Computed values

aminated m-HfO2(001) (bridging NH2: 3.8 nm⁻², bridging OH: 3.8 nm⁻²), band of the antisymmetric Hf-O stretch of OH bonded to two Hf (4 modes per cell), 1.1 nm² surface cell by GGA-PBEsol (remark: not checked against measurements; less sure, as it couples to atoms that were held) -> IR band intensity per simulation cell (electric field along the surface normal) 4.8 km/mol
antiferrodistortive SrTiO3, ruthenium-on-titanium substitution (Ru_Ti), charge +2, spin 1, about C1 symmetry, nucleus: O with 1 Ti at 1.96 Å, 1 Ru at 1.97 Å and 2 Sr at 2.72 to 2.76 Å, 1.97 Å from the atom with the most spin by DD-PBE0 on HSE06 geometries (remark: some of the distortion may be the host's own) -> ¹⁷O isotropic hyperfine coupling constant -0.82 MHz, anisotropic ¹⁷O hyperfine coupling constant b (A∥ = a + 2b) 3.74 MHz, oxygen-17 quadrupole coupling constant (QCC) -4.30 MHz, N↑ − N↓ in the atom's Voronoi cell 0.090 electrons